DFT results

Q: What does r2SCAN+rVV10 give for wurtzite AlN with In on 16.7% of the cation sites ((0001) film at +2% biaxial strain, one quasi-random Al40In8N48 cell)?
A: The mean Bader charge of Al is 2.49 e, the mean Bader charge of In is 1.56 e and the mean Bader charge of N is -2.34 e.

Task: estimate the r2SCAN+rVV10 result for 12.5 cat.% Al-doped tetragonal (P42/nmc) HfO2 with charge-compensating vacancies on 3.12% of the oxygen sites and the dopants filling consecutive cation planes perpendicular to the c axis of the polar phase (stress-free, Hf28Al4O62 cell) (remark: the tetragonal cell is distorted, and is tetragonal only on average).
Answer: mean Bader charge of Al 2.58 e, mean Bader charge of Hf 2.73 e and mean Bader charge of O -1.40 e